{"compound": "intermetallic Mo₂Ir₃Rh₃", "space_group": "P6̄m2, No. 187", "method": "r²SCAN+rVV10+SOC", "N(E) within ~0.4 eV of E_F [states/eV per atom]": 0.716}
{"compound": "(1 1 0)-oriented intermetallic HfZn₂Ga₂ surface", "space_group": "Cmcm, No. 63", "system": "7.6 Å film", "method": "r2SCAN", "surface energy per unit area [J/m2]": 1.54}
{"compound": "(0 0 1)-oriented SnCdTlKTe₄ surface", "space_group": "I222, No. 23", "system": "12.7 Å film", "method": "HSE06", "calculated direct band gap [eV]": 1.940}
{"compound": "AgCuHgGeSe4", "space_group": "I-4", "system": "neutral Se vacancy, 32-atom cell", "method": "r2SCAN", "mean outward displacement of first-shell atoms from the defect site [angstrom]": 0.042, "maximum change in position of a host atom [angstrom]": 0.794}
{"compound": "scandium indium aluminum nitride (ScIn₂AlN₄)", "space_group": "R3̄m, No. 166", "system": "neutral Oᵢ defect, 32-atom cell, from the pure elements", "method": "vdW-DF", "remark": "doubtful: it includes the strain energy of another functional's geometry", "formation enthalpy [eV]": 1.06}
{"compound": "intermetallic HfPtPd₂", "system": "(100) surface slab, about 10 Å thick ({110} on the underlying tetragonal axes), with Ni for the outermost Pd", "method": "HISS", "calculated VBM–CBM gap [eV]": 0.00}
{"compound": "cubic perovskite URbO₃", "system": "Na_Rb defect, 1 in 8", "method": "HSE06", "ΔE_sub [eV]": 0.35}
{"compound": "(1 0 1)-oriented intermetallic PtAuSn₄ surface", "space_group": "P4/mmm, No. 123", "system": "15.2 Å film", "method": "AM05", "remark": "doubtful: it includes the strain energy of another functional's geometry", "surface energy per unit area [J/m2]": 0.57}
{"compound": "ZrHf₃Se₃Te₅", "space_group": "P3m1, No. 156", "system": "neutral V_Se defect (site 1 of 3), 48-atom cell, from the pure elements", "method": "PET-OMAD-S (machine-learned potential)", "remark": "doubtful: it includes the strain energy of another functional's geometry", "formation enthalpy [eV]": 3.88}
{"compound": "PbGe11O16", "space_group": "C222", "method": "PBEsol", "cell volume per atom [Å³ per atom]": 13.7}
{"compound": "(101̄0)-oriented intermetallic ThPtAl surface", "space_group": "P6̄2m, No. 189", "system": "12.5 Å film", "method": "TASK", "workfunction [eV]": 2.24}
{"compound": "FeB-type YCu", "space_group": "Pnma", "system": "neutral Cu vacancy, 32-atom cell", "method": "r2SCAN", "N(E) within ~0.4 eV of E_F [states/eV per atom]": 0.734}